| crystal | system | method | remark | result |
|---|---|---|---|---|
| amorphous In-Zn mixed oxide with a molar In-to-Zn ratio of 1:2 | Zn atom (bonded to 5 O; to 4 O without the defect; 3.74 Å from the defect) at interstitial H (charge -1; as H on metal; nearest metals Zn at 1.8 Å, In at 2.0 Å, In at 2.1 Å, Zn at 2.9 Å and Zn at 2.9 Å) | LAK on r2SCAN geometries | such values missed their lab check; a learned potential made the glass; usually not the lowest form at this charge; includes a lasting rearrangement of the glass | quadrupole coupling C_Q of ⁶⁷Zn -13.9 MHz |
| amorphous Ga-Zn mixed oxide with a molar Ga-to-Zn ratio of 1:2 | Zn atom (bonded to 4 O; 2.99 Å from the defect) at an O vacancy (charge +2; the missing O was bonded to 1 Ga and 2 Zn; nearest metals Zn at 2.4 Å, Ga at 2.4 Å, Zn at 3.0 Å, Zn at 3.2 Å and Zn at 3.5 Å) | HSE06 on r2SCAN geometries | such values missed their lab check; a learned potential made the glass | quadrupole coupling C_Q of ⁶⁷Zn 35.2 MHz |
| amorphous In-Zn mixed oxide with a molar In-to-Zn ratio of 1:3 | Zn atom (bonded to 4 O; 3.23 Å from the defect) at interstitial H (charge -1; as a hydroxyl; nearest metals Zn at 2.4 Å, Zn at 2.9 Å, In at 2.9 Å, Zn at 2.9 Å and In at 3.0 Å) | DFT-r2SCAN | such values missed their lab check; a learned potential made the glass; it may ionize in a larger cell; metals trap two of the electrons, and in HSE06 such forms are almost never as stable as charge +1; includes a lasting rearrangement of the glass | quadrupole coupling C_Q of ⁶⁷Zn 25.9 MHz; field-gradient asymmetry η 0.48 |
| amorphous In-Zn oxide (In:Zn = 2:1) | Zn atom (bonded to 3 O; to 4 O without the defect; 2.43 Å from the defect) at interstitial H (charge -1; as a hydroxyl; nearest metals Zn at 2.4 Å, Zn at 2.6 Å, In at 2.7 Å, In at 2.8 Å and In at 2.8 Å) | LAK on r2SCAN geometries | such values missed their lab check; a learned potential made the glass; it may ionize in a larger cell; metals trap two of the electrons, and in HSE06 such forms are almost never as stable as charge +1; the sign means little, as η is near 1 | quadrupole coupling C_Q of ⁶⁷Zn 12.5 MHz |
| amorphous In-Ga-Zn oxide (In:Ga:Zn = 1:1:2) | Zn atom (neighbours O at 1.92, 1.95, 2.02 and 2.17 Å; nearest metal Ga at 2.75 Å; 2.46 Å from the defect) at interstitial H (charge +1; as a hydroxyl; nearest metals Zn at 2.5 Å, Zn at 2.5 Å, In at 2.7 Å, In at 2.7 Å and In at 2.7 Å) | LAK on r2SCAN geometries | such values missed their lab check; a learned potential made the glass; includes a lasting rearrangement of the glass | quadrupole coupling C_Q of ⁶⁷Zn 35.0 MHz; field-gradient asymmetry η 0.53 |
| amorphous In-Ga-Zn-O (In:Ga:Zn = 3:2:1) | Zn atom (bonded to 5 O; 3.33 Å from the defect) at interstitial H (charge +1; as a hydroxyl; nearest metals Ga at 2.2 Å, Ga at 2.4 Å, Zn at 2.5 Å, In at 3.0 Å and In at 3.0 Å) | LAK on r2SCAN geometries | such values missed their lab check; a learned potential made the glass | quadrupole coupling C_Q of ⁶⁷Zn -31.3 MHz |
| amorphous In-Zn mixed oxide with a molar In-to-Zn ratio of 1:5 | Zn atom (bonded to 4 O; 3.73 Å from the defect) at an O vacancy holding two H (charge +2; as one H on metal and a hydroxyl; the missing O was bonded to 4 Zn; nearest metals Zn at 1.9 Å, Zn at 2.0 Å, Zn at 2.2 Å, Zn at 2.4 Å and Zn at 2.7 Å) | LAK on r2SCAN geometries | such values missed their lab check; a learned potential made the glass | quadrupole coupling C_Q of ⁶⁷Zn 29.6 MHz |
| amorphous In-Ga-Zn oxide (In:Ga:Zn = 2:1:2) | Zn atom (bonded to 4 O; 2.87 Å from the defect) at interstitial H (charge +1; as a hydroxyl; nearest metals Zn at 2.4 Å, In at 2.7 Å, In at 2.7 Å, In at 2.8 Å and Zn at 2.9 Å) | HSE06 on r2SCAN geometries | such values missed their lab check; a learned potential made the glass | quadrupole coupling C_Q of ⁶⁷Zn -27.4 MHz |